gaseous TiCl, name: titanium monochloride by B2GP-PLYP-D3(BJ)//ωB97X-D3(BJ) => vertical ionization potential 7.00 eV
gaseous BMe2Br, name: bromodimethylborane by PBE0-D3(BJ)//ωB97X-D3(BJ) => vertical ionization potential 10.05 eV, adiabatic ionisation potential (AIP) 9.87 eV
gaseous MgBr, name: magnesium monobromide by r2SCAN-D4//ωB97X-D3(BJ) (remark: not checked against measurements) => vertical ionization potential 7.75 eV, adiabatic ionisation potential (AIP) 7.69 eV, EA_v 1.33 eV, EA_ad 1.46 eV, vertical detachment energy (VDE) of the anion 1.58 eV
gaseous MnOF2, name: difluorooxomanganese by ωB97M-V//ωB97X-D3(BJ) (remark: not checked against measurements; spin-contaminated) => vertical ionization potential 11.75 eV, adiabatic ionisation potential (AIP) 11.54 eV, vertical detachment energy (VDE) of the anion 3.91 eV
gaseous RhMe(CO), name: carbonyl(methyl)rhodium by r2SCAN-D4//ωB97X-D3(BJ) (remark: not checked against measurements) => vertical ionization potential 7.91 eV, adiabatic ionisation potential (AIP) 7.89 eV, EA_v 0.49 eV, EA_ad 1.29 eV, vertical detachment energy (VDE) of the anion 2.04 eV
gaseous AsFBr, name: bromofluoroarsenic by PBE0-D3(BJ)//ωB97X-D3(BJ) (remark: not checked against measurements) => vertical ionization potential 8.84 eV, adiabatic ionisation potential (AIP) 8.72 eV, EA_v 1.26 eV
gaseous GeCl2(SMe2), name: dichloro(dimethyl sulfide)germanium by PBE0-D3(BJ)//ωB97X-D3(BJ) (remark: not checked against measurements) => vertical ionization potential 8.77 eV, adiabatic ionisation potential (AIP) 8.25 eV, AEA to a weakly bound anionic complex of fragments 0.95 eV, vertical photodetachment energy of the anion (loosely associated fragments) 1.97 eV
gaseous TaCl4(O2CH), name: tetrachloro(formato)tantalum by B2GP-PLYP-D3(BJ)//ωB97X-D3(BJ) (remark: not checked against measurements) => vertical ionization potential 11.28 eV, adiabatic ionisation potential (AIP) 10.23 eV, EA_v 2.09 eV, EA_ad 2.37 eV, vertical detachment energy (VDE) of the anion 2.64 eV